Compound	Symmetry	Case	Theory	Remark	Result
ILi	P6$_{3}$mc, no. 186	-	r²SCAN+rVV10	-	average on-site force constant of Li 33 N/m; average on-site force constant of I 42 N/m
PbFCl-type FLaS	-	conduction electrons	r²SCAN + spin-orbit coupling	-	Seebeck coefficient at 900 K and a carrier concentration of 1e+18 cm⁻³ -556 μV/K; Seebeck coefficient at 900 K and a carrier concentration of 1e+19 cm⁻³ -359 μV/K; Seebeck coefficient at 900 K and a carrier concentration of 1e+20 cm⁻³ -174 μV/K
Ba$_{2}$CaFeO$_{6}$	Fm$\bar{3}$m, no. 225	-	r²SCAN+U	-	root-mean-square displacement of Ba along one axis at 298 K 0.087 Å; root-mean-square displacement of Ca along one axis at 298 K 0.069 Å; root-mean-square displacement of Fe along one axis at 298 K 0.062 Å; root-mean-square displacement of O along one axis at 298 K 0.093 Å
AuGeTm	P6$_{3}$mc, no. 186	-	r²SCAN + spin-orbit coupling	The undoped crystal's own electrons and holes change the coefficient by 10 μV/K or more up to 10²⁰ per cm³ at 300 K, up to 10²⁰ at 600 K and up to 10²⁰ at 900 K, and the second set's often at heavier doping and lower temperature too. Those values, of which some even have their sign reversed, hang on the overlap, and on giving electrons and holes the same relaxation time. r2SCAN can close a real gap	intrinsic Seebeck coefficient at 300 K -39 μV/K; intrinsic Seebeck coefficient at 600 K -39 μV/K; intrinsic Seebeck coefficient at 900 K -30 μV/K
LuO$_{8}$RbS$_{2}$	P2/c, no. 13	-	DFT (r2SCAN)	-	wavenumber of the highest-lying longitudinal polar phonon 1300 cm-1
CaO$_{6}$SnTe	P312, no. 149	calculated at 300 K	DFT (r2SCAN)	-	κ$_{L}$ 10 W/m-K; κ$_{L}$ (isotopically pure) 10 W/m-K; lattice thermal conductivity including grain-boundary scattering (100 nm grains) 6.4 W/m-K; thermal diffusivity due to phonons 4.5 mm²/s; isochoric heat capacity Cv 2.27 MJ/(m³ K); heat-capacity-weighted phonon–phonon linewidth in per cent of frequency 0.92
Ag2FeSnSe4	Pmn21	at 300 K	r²SCAN+rVV10	-	third-order anharmonic force in classically sampled thermal configurations as a percent of the harmonic force 25; percentage share of four-phonon interactions in the scattering of heat-conducting phonons 28; percent of lattice heat conduction due to interband phonon tunneling 17
BaPd2P2	P4/mmm	electrons	r²SCAN + spin-orbit coupling	The undoped crystal's own electrons and holes change the coefficient by 10 μV/K or more up to 10²¹ per cm³ at 300 K, up to 10²¹ at 600 K and up to 10²¹ at 900 K, and the second set's often at heavier doping and lower temperature too. Those values hang on the overlap, and on giving electrons and holes the same relaxation time. r2SCAN can close a real gap	Seebeck coefficient at 600 K and a carrier concentration of 1e+18 cm⁻³ -4 μV/K; Seebeck coefficient at 600 K and a carrier concentration of 1e+19 cm⁻³ -4 μV/K; Seebeck coefficient at 600 K and a carrier concentration of 1e+20 cm⁻³ -4 μV/K; Seebeck coefficient at 600 K and a carrier concentration of 1e+21 cm⁻³ -1 μV/K